With rVV10, we obtain for VSnS2Se2 [P-3m1, #164] a density of states within about 0.4 eV of the Fermi energy of 0.420 states/eV per atom, a spin polarization around the Fermi energy of 71.51 % and a largest atomic spin magnetic moment of 1.214 μ_B.

With DFT-LDA, we obtain for YRh2PtB [P2/m, #10] a density of states within about 0.4 eV of the Fermi energy of 0.154 states/eV per atom.

Calculations on sodium on the tantalum site (NaTa) in rocksalt tantalum(IV) carbide [Fm-3m, #225] (1 out of 27) with DFT (PBEsol) yield a density of states within about 0.4 eV of the Fermi energy of 0.282 states/eV per atom.

With HSE06 hybrid DFT, we obtain for a neutral Ir-on-Pt antisite in Ir7Pt [Fm-3m] (32-atom cell) a density of states within about 0.4 eV of the Fermi energy of 0.784 states/eV per atom.

With HISS, we obtain for a neutral Si vacancy (next to 5 Fe, 2 Ir and 6 Si) in Fe3IrSi4 [R3] (32-atom cell) a density of states within about 0.4 eV of the Fermi energy of 0.151 states/eV per atom, a spin polarization around the Fermi energy of 21.35 %, a total spin moment per cell of 20.65 μ_B and a largest atomic spin magnetic moment of 2.338 μ_B.

Calculations on platinum on the aluminum site (PtAl) (6-fold site) in δ-Al3Ni2 [P-3m1, #164] (1 out of 18) with DFT-LDA yield a density of states within about 0.4 eV of the Fermi energy of 0.380 states/eV per atom.

Calculations on gallium on the arsenic site (GaAs) in Hf4IrAs [P4/mcc, #124] (1 out of 4) with DFT (PBEsol) yield a density of states within about 0.4 eV of the Fermi energy of 0.907 states/eV per atom.

With HISS, we obtain for tantalum on the scandium site (TaSc) in ScNiZn4 [Pmma, #51] (1 out of 4) a density of states within about 0.4 eV of the Fermi energy of 0.313 states/eV per atom.

With r2SCAN+D3(BJ), we obtain for zinc on the gallium site (ZnGa) in LaPt4CuGa2 [R-3m, #166] (12.5% Zn doping) a density of states within about 0.4 eV of the Fermi energy of 0.396 states/eV per atom.

Calculations on Pt2CoNiAl6 [Pm, #6] with LAK yield a density of states within about 0.4 eV of the Fermi energy of 0.335 states/eV per atom.

With r2SCAN+rVV10, we obtain for Pt3Ni3Ge4 [Amm2, #38] a density of states within about 0.4 eV of the Fermi energy of 0.397 states/eV per atom.

With r2SCAN+SOC, we obtain for Mg6Pd2Zn [P-3m1, #164] a density of states within about 0.4 eV of the Fermi energy of 0.282 states/eV per atom.

With vdW-DF-C09, we obtain for As substituting for Si (next to 1 C) in Si3C [P-3m1] (16.7% As) a density of states within about 0.4 eV of the Fermi energy of 0.200 states/eV per atom.

Calculations on gallium on the arsenic site (GaAs) in ScPd5As [P4/mmm, #123] (1 out of 4) with DFT-LDA yield a density of states within about 0.4 eV of the Fermi energy of 0.203 states/eV per atom.

Calculations on BaAu [Pnma] with HSE06 hybrid DFT yield a density of states within about 0.4 eV of the Fermi energy of 0.553 states/eV per atom.

With SCAN, we obtain for a neutral Sb interstitial in La3Sb2S [P-3m1] (24-atom cell) (remark: doubtful: the average over energy may be far from the value at the Fermi level itself, and can even change the other way) a density of states within about 0.4 eV of the Fermi energy of 0.272 states/eV per atom.

With r2SCAN+rVV10, we obtain for a neutral copper antisite on the titanium site (CuTi) (14-fold site) in Ti2Ni2Cu2InAl [P-4m2, #115] (32-atom host supercell) a density of states within about 0.4 eV of the Fermi energy of 0.483 states/eV per atom.

With HSE06 hybrid DFT, we obtain for iron on the manganese site (FeMn) in TiMoMn4 [F-43m, #216] (1 out of 16) a density of states within about 0.4 eV of the Fermi energy of 0.806 states/eV per atom.

Calculations on cadmium on the antimony site (CdSb) (site 2 of 3) in Ba2Rh3PdSb4 [C222, #21] (1 out of 12) with SG4 yield a density of states within about 0.4 eV of the Fermi energy of 0.670 states/eV per atom.

Calculations on selenium on the phosphorus site (SeP) (site 2 of 2) in Sc8P3S4 [C2/m, #12] (1 out of 6) with OFR2 yield a density of states within about 0.4 eV of the Fermi energy of 0.441 states/eV per atom.

Calculations on Pt4InP [P4/mmm, #123] with DFT-LDA yield a density of states within about 0.4 eV of the Fermi energy of 0.325 states/eV per atom.

With DFT (PBEsol), we obtain for S substituting for N in delta′-Ti2N [I41/amd] (1 in 10) a density of states within about 0.4 eV of the Fermi energy of 0.501 states/eV per atom.

With DFT (PBEsol), we obtain for Cr substituting for Mo (site 4 of 5) in W3Mo5 [Pmm2] (5% Cr) a density of states within about 0.4 eV of the Fermi energy of 0.598 states/eV per atom.

Calculations on tin on the indium site (SnIn) (next to 1 As and 5 Sb) in In7As3Sb4 [C2/m, #12] (1 out of 21) with HISS (remark: doubtful: the cells may differ in a second way, such as a distortion that only some of them made, so their differences needn't come from the stated change) yield a density of states within about 0.4 eV of the Fermi energy of 0.338 states/eV per atom.